Computed values

DFT (r2SCAN) run on Co₂ErB₂ (space group No. 139) finished: elastic shear modulus = 121 GPa, elastic modulus (E) = 288 GPa, negative ratio of transverse to axial strain = 0.19, mass per unit volume = 8.95 g/cm³, B = 151 GPa, A_U = 0.39
DFT (r2SCAN) run on IrRb₄O₅ (space group No. 79) finished: cell volume per atom = 19.9 Å³ per atom
r²SCAN+rVV10 run on holmium sesquiselenide (space group No. 70) finished: cell volume per atom = 27.8 Å³ per atom
DFT (r2SCAN) run on Ga₅Ru₃Y₂ (space group No. 72) finished: density of states at the Fermi level = 0.57 per eV per atom